Calculated properties

Formula & Symmetry & Case & Method & Remark & Result & lab value \\
\hline
chromium thiophosphate & C2/m & isolated sheet, 1-layer-thick film & LDA & - & electron affinity 5.2 eV & - \\
ScAlO3 & R3c & - & PBE & - & lattice constant a 5.106 Å; lattice constant c 13.34 Å; density 3.969 g/cm³; mean distance to the nearest neighbour 1.927 Å; mean distance from Sc to its 6 nearest neighbours 2.137 Å & ScAlO3 (perovskite, Pnma): density 4.28 g/cm³ \\
β-silicon nitride & - & (0001) surface plane, 5.9 Å slab & SCAN & doubtful: it includes the strain energy of another functional's geometry & surface energy 2.9 J/m² & Si3N4 (phase not stated): mean surface energy 1.8 J/m² (clean powder surface) \\
Bi$_{2}$Al$_{4}$O$_{9}$ & Pbam & neutral vacancy on the bismuth sublattice (V$_{\mathrm{Bi}}$), 30-atom host supercell & PBE & - & net spin moment of the cell 1.025 μB; largest spin moment on one atom 0.291 μB & - \\
PtNiSi$_{2}$ & P4mm & cobalt at the platinum position (Co$_{\mathrm{Pt}}$), 1 of 8 replaced & r2SCAN & - & substitution energy 0.1 eV & - \\
L12 Fe3Pt & Pm-3m & (111) surface, 6.4 Å film & PBEsol & - & surface energy 2.3 J/m² & - \\
ScSbSeSTe & - & isolated sheet & RPBE & doubtful: it includes the strain energy of another functional's geometry & energy of formation -0.8 eV per atom & - \\
ZrTa$_{2}$C$_{3}$ & P$\bar{3}$m1 & (10$\bar{1}$0) surface plane, 5.5 Å slab & WC & - & density of states within about 0.2 eV of the Fermi level 0.521 states/eV per atom & - \\